Calculations on Ta5VPd4 [Cmmm] with DFT (r2SCAN) yield an average distance from V to its 14 nearest neighbors of 2.957 Å.